DFT results

crystal	symmetry	system	theory	remark	result
AlK₃O₃	C2/m	neutral vacant potassium site (site 2 of 3), 28-atom cell	PBEsol	-	net spin magnetization integrated over the cell 1 Bohr magnetons; maximum atom-resolved spin moment 0.146 Bohr magnetons
geikielite (TiMgO₃)	R-3	palladium at the magnesium position, 1 in 8	LDA+U	-	net spin magnetization integrated over the cell 1.999 Bohr magnetons; maximum atom-resolved spin moment 1.155 Bohr magnetons
ordered SnS₁.₆Se₀.₄	P-3m1	bromine at the sulfur position (site 3 of 4), 1 in 24	r²SCAN+rVV10	doubtful: the moment doesn't fit the electron count, so bands are partly filled on this k-mesh	net spin magnetization integrated over the cell 0.517 Bohr magnetons; maximum atom-resolved spin moment 0.046 Bohr magnetons
TiZn₂O₄	P4₃22	phosphorus at the zinc position (4-fold site), 1 in 8	PBEsol+U+SOC	-	net spin magnetization integrated over the cell 1.001 Bohr magnetons; maximum atom-resolved spin moment 0.439 Bohr magnetons; maximum absolute local orbital moment 0.011 Bohr magnetons
K₂RbSbBr₆	R3	neutral vacant antimony site, 40-atom cell	r²SCAN+D3(BJ)	-	net spin magnetization integrated over the cell 3 Bohr magnetons; maximum atom-resolved spin moment 0.437 Bohr magnetons
As2O3	C2	Ge substituting for As, 1 in 12	r²SCAN+D3(BJ)	-	net spin magnetization integrated over the cell 1 Bohr magnetons; maximum atom-resolved spin moment 0.141 Bohr magnetons
NiTeO4	P-1	neutral Te-on-Ni antisite, 36-atom cell	PBEsol	doubtful: it relaxed to a cell whose proportions differ from the given one's by over 8%	net spin magnetization integrated over the cell 1.949 Bohr magnetons; maximum atom-resolved spin moment 1.401 Bohr magnetons
AgSe₂O₅	P-1	neutral vacant selenium site (site 2 of 2), 32-atom cell	PBEsol+D3(BJ)	-	net spin magnetization integrated over the cell 0.016 Bohr magnetons; maximum atom-resolved spin moment 0.253 Bohr magnetons
InAgLi₂Cl₆	R3	lead at the indium position, 1 in 4	r²SCAN+rVV10	-	net spin magnetization integrated over the cell 1 Bohr magnetons; maximum atom-resolved spin moment 0.114 Bohr magnetons
ordered Rb₀.₅K₀.₅PbI₃	R3	tellurium at the iodine position (site 1 of 2), 1 in 18	PBEsol	doubtful: the moment doesn't fit the electron count, so bands are partly filled on this k-mesh	net spin magnetization integrated over the cell 0.778 Bohr magnetons; maximum atom-resolved spin moment 0.386 Bohr magnetons
HgPbK₂Cl₆	R3	barium at the potassium position (site 2 of 2), 1 in 6	r2SCAN	-	net spin magnetization integrated over the cell 1 Bohr magnetons; maximum atom-resolved spin moment 0.412 Bohr magnetons
Ca₂SrTeO₆	R-3	neutral vacant strontium site, 40-atom cell	r²SCAN+D3(BJ)	-	net spin magnetization integrated over the cell 2 Bohr magnetons; maximum atom-resolved spin moment 0.296 Bohr magnetons
Sr4MnSnO8	P4/mmm	N substituting for O (next to 1 Sn), 1 in 16	HSE06	not the ground state	net spin magnetization integrated over the cell 5 Bohr magnetons; maximum atom-resolved spin moment 2.853 Bohr magnetons
Mg3Y2Si3N8	Pm	neutral N vacancy (site 1 of 6), 32-atom cell	r2SCAN	-	net spin magnetization integrated over the cell 1 Bohr magnetons; maximum atom-resolved spin moment 0.053 Bohr magnetons
cubic CaSiO3 perovskite	Pm-3m	H substituting for O, 1 in 24	PBEsol	doubtful: the moment doesn't fit the electron count, so bands are partly filled on this k-mesh	net spin magnetization integrated over the cell 0.854 Bohr magnetons; maximum atom-resolved spin moment 0.098 Bohr magnetons
Li2MnTeO6	R3	Nb substituting for Te, 1 in 4	HSE06	-	net spin magnetization integrated over the cell 11 Bohr magnetons; maximum atom-resolved spin moment 2.752 Bohr magnetons
ordered In₀.₂₅Ga₀.₇₅P₀.₂₅As₀.₇₅	R3m	cadmium at the indium position, 1 in 4	r²SCAN+rVV10	doubtful: the moment doesn't fit the electron count, so bands are partly filled on this k-mesh	net spin magnetization integrated over the cell 0.551 Bohr magnetons; maximum atom-resolved spin moment 0.085 Bohr magnetons
SnB2TiO6	R-3	Ta substituting for Ti, 1 in 4	TM	-	net spin magnetization integrated over the cell 1 Bohr magnetons; maximum atom-resolved spin moment 0.509 Bohr magnetons
ScF₃	R-3c	neutral fluorine interstitial, 32-atom cell	PBEsol	-	net spin magnetization integrated over the cell 1 Bohr magnetons; maximum atom-resolved spin moment 0.455 Bohr magnetons
Y₃PO₃	P-1	neutral vacant phosphorus site, 28-atom cell	HSE06	doubtful	net spin magnetization integrated over the cell 0.500 Bohr magnetons; maximum atom-resolved spin moment 0.026 Bohr magnetons
BaAl2S2Se2	Cccm	P substituting for S, 1 in 8	r²SCAN+D4	-	net spin magnetization integrated over the cell 1 Bohr magnetons; maximum atom-resolved spin moment 0.428 Bohr magnetons
corundum-type In2O3	R-3c	V substituting for In, 1 in 16	TASK	-	net spin magnetization integrated over the cell 2 Bohr magnetons; maximum atom-resolved spin moment 1.976 Bohr magnetons
YAlO3	Pnma	C substituting for O (5-fold site), 1 in 24	AM05	-	net spin magnetization integrated over the cell 2 Bohr magnetons; maximum atom-resolved spin moment 1.098 Bohr magnetons
MgZnSSe	Cm	Cu substituting for Zn (next to 1 S and 3 Se), 1 in 8	r2SCAN	-	net spin magnetization integrated over the cell 1 Bohr magnetons; maximum atom-resolved spin moment 0.370 Bohr magnetons